Computed values

HSE06 on r2SCAN geometries predicts that an O atom (bonded to 3 In; 2.70 Å from the defect) (the lower in coupling of 2 such) at an O vacancy with one H 2.1 Å away (charge -1; as H on metal; the missing O was bonded to 3 In and 1 Zn; the metals nearest to the vacant site are In at 1.6 Å, In at 1.8 Å, Zn at 2.4 Å, In at 2.8 Å and In at 3.5 Å) in amorphous In-Ga-Zn-O (In:Ga:Zn = 10:1:1) (remark: such values missed their lab check; a learned potential made the glass; it may ionize in a larger cell; metals trap two of the electrons, and in HSE06 such forms are almost never as stable as charge +1) has a quadrupole coupling C_Q of ¹⁷O of 5.32 MHz.

RPBE on rescaled rev-vdW-DF2 geometries predicts that an adsorbed O atom on NiSi(010) with mixed Ni–Si termination (axes b < a < c, 1.7 O atoms/nm², most stable site) (remark: the same calculation in rev-vdW-DF2 missed its lab check on pure metals) has an adsorption energy (O taken from gaseous H2O minus H2, negative if exothermic) of -0.83 eV.

RPBE//rev-vdW-DF2 predicts that cyclo[C(CF3)CHC(CF3)OSiO] adsorbed on Ir(111) (remark: the same calculation in rev-vdW-DF2 missed its lab check) has a formation energy (against HF(g), CH4(g), H2O(g), SiH4(g) and H2(g)) of 9.96 eV.

LAK with a full core hole on r2SCAN geometries gives an O atom (neighbours Zn at 2.01 Å (which has 5 O), In at 2.11 Å (5 O), In at 2.17 Å (6 O), In at 2.26 Å (6 O)) in amorphous In-Ga-Zn oxide (In:Ga:Zn = 3:2:1) (defect-free, quenched sample 6, 1 eV broadening, energy scale calibrated to ZnO's measured peak) (remark: not checked against measurements; a learned potential made the glass) a peak cross-section of the O K-edge absorption (1st of 4 peaks) of 0.67 Mb, a peak cross-section of the O K-edge absorption (2nd of 4 peaks) of 0.69 Mb, a peak cross-section of the O K-edge absorption (3rd of 4 peaks) of 0.89 Mb and a peak cross-section of the O K-edge absorption (4th of 4 peaks) of 0.43 Mb.

harmonic transition-state theory on r2SCAN+rVV10//rev-vdW-DF2 gives H₂* → 2 H* on dmbd-precovered Ru(101̄5) (1.8 dmbd nm⁻²) (1.69 nm² cell, dmbd: 2,3-dimethylbutadiene) (remark: the same calculation in rev-vdW-DF2 missed its lab check on clean surfaces' barriers; no saddle was found on the path) a log10 of the backward rate constant in s⁻¹ (300 °C, per site at unit coverages) of 6.1 and a log10 of the reaction probability per collision from the gas (300 °C, if the layer doesn't block it) of 0.0.

optB86b-vdW on r2SCAN geometries gives a sodium interstitial defect in Ta₅N₆ (P6₃/mcm) (remark: not checked against measurements) a solution energy (against bulk Na) of 0.37 eV.

HSE06-D3(BJ)//r2SCAN+rVV10 predicts that the reaction SnH3* → SnH2* + H* (decomposition of an adsorbed fragment; the group's H moves to a surface Ge atom that is bonded to its site, and its Sn atom bonds to a surface Ge atom that is bonded to its site) at neighbouring atoms of two dimers in one row (Ge-SnH3 and Ge-H) on otherwise unpassivated Ge(001)-(2×1) (2.56 nm² cell) (remark: not checked against measurements; a state with two lone dangling bonds may have a lower, spin-polarized form) has a reaction energy of -0.16 eV.

DFT-r2SCAN predicts that charge-compensated Ba-doped tetragonal Hf₀.₂₅Zr₀.₇₅O₂ (P42/nmc) with Ba on 3.12% of cation sites and vacancies on 1.56% of O sites (stress-free, one quasi-random Zr24Hf7BaO63 cell) (remark: not checked against measurements; the tetragonal cell is distorted, and is tetragonal only on average) has a mean optical permittivity of 4.95.